Calculated properties

Q: What does DFT (r2SCAN) give for Ca3AuSn2 [P4/mmm]?
A: The principal component of the electric field gradient at the tin site is -23.3 ×10²¹ V/m² and the electric field gradient asymmetry η at the tin nucleus is 0.00.

Q: What does DFT (r2SCAN) give for In2GaSn [Fm-3m]?
A: The indium 5s density of states at the Fermi energy per eV per indium atom is 0.12, the indium 5p density of states at the Fermi energy per eV per indium atom is 0.26, the gallium 4s density of states at the Fermi energy per eV per gallium atom is 0.067, the gallium 4p density of states at the Fermi energy per eV per gallium atom is 0.43, the tin 5s density of states at the Fermi energy per eV per tin atom is 0.081 and the tin 5p density of states at the Fermi energy per eV per tin atom is 0.33.

Q: What does DFT (r2SCAN) give for ZrGe3 [Cmcm]?
A: The bulk modulus B is 108 GPa.

Task: estimate the DFT (r2SCAN) result for Y2PdCu2 [C2/m].
Answer: Bader volume averaged over Y sites 16.7 Å^3, Bader volume averaged over Pd sites 24.1 Å^3 and Bader volume averaged over Cu sites 21.3 Å^3

Task: estimate the DFT (r2SCAN) result for Sc2Zr2Ir3 [R-3m].
Answer: absorption cross section per particle volume (C_abs/V) for a small sphere immersed in water, 400 to 700 nm 13 μm²/μm³ and absorption cross section per particle volume (C_abs/V) for a small sphere immersed in water, 700 to 1350 nm 4.2 μm²/μm³

Task: estimate the r²SCAN+U result for CoPtO4 [P2_1/c].
Answer: logarithmic derivative of the magnetic moment with respect to volume 3.50 and hydrostatic bulk modulus 189 GPa

Task: estimate the DFT (r2SCAN) result for NiGeSe [Pca2_1].
Answer: plasma energy 0.50 eV, Fermi velocity vF (rms) 2.01 ×10⁵ m/s, λ × ρ0 421 ×10⁻¹⁶ Ω m², smallest intraband plasma frequency 0.43 eV, maximum plasma energy ħω_p 0.57 eV and best-axis ρλ 348 ×10⁻¹⁶ Ω m²

Task: estimate the DFT (r2SCAN) result for Ti3PdC [Cmcm].
Answer: titanium 3d density of states at the Fermi energy per eV per titanium atom 0.74, palladium 4d density of states at the Fermi energy per eV per palladium atom 0.19 and carbon 2p density of states at the Fermi energy per eV per carbon atom 0.056

Q: What does DFT (r2SCAN) give for Ca4Ag3Si [R-3m]?
A: The V/N is 24 Å3/atom.

Task: estimate the r²SCAN+rVV10 result for CsRbTl2Br8 [I-4].
Answer: shortest Tl–Br distance 2.60 Å, shortest Rb–Br distance 3.47 Å and shortest Cs–Br distance 3.56 Å

Q: What does DFT (r2SCAN) give for YbNiC2 [Amm2] (remark: metallic, and in good metals electrons carry most of the heat)?
A: The Pugh's ductility index (B/G) is 1.47, the longitudinal speed of sound is 5.50 km/s, the sound velocity vT (shear mode) is 3.28 km/s, the average sound velocity is 3.64 km/s, the Debye temperature TD is 474 K and the minimum lattice thermal conductivity is 1.3 W/m-K.

Q: What does r²SCAN+rVV10 give for Ba3SiO [Pnma]?
A: The electron effective mass along b is 0.26 m_0, the me*[100] is 0.61 m_0 and the electron effective mass me* along the c direction is 1.1 m_0.

Task: estimate the r²SCAN shifted to the HSE06 gap result for Ba3Gd4O9 [R32].
Answer: no(589 nm) 2.00 and refractive index nc at 589 nm 2.01

Q: What does DFT (r2SCAN) give for TlMgRu2O8 [C2/m]?
A: The principal component of the electric field gradient at the thallium site is -11.5 ×10²¹ V/m², the electric field gradient asymmetry η at the thallium nucleus is 0.01, the principal component of the electric field gradient at the magnesium site is -0.40 ×10²¹ V/m², the electric field gradient asymmetry η at the magnesium nucleus is 0.39, the magnitude of the Mg quadrupole coupling constant is 1.91 MHz and the highest nuclear quadrupole resonance frequency of magnesium is 0.557 MHz.

Task: estimate the r²SCAN+rVV10 result for TbAl3Cl12 [P3_112].
Answer: ΔHf -2.0 eV atom⁻¹

Task: estimate the DFT (r2SCAN) result for NbMoC [Fdd2].
Answer: CIELAB lightness L* 78, CIE a* 1, yellowness (b*) 1 and C* 1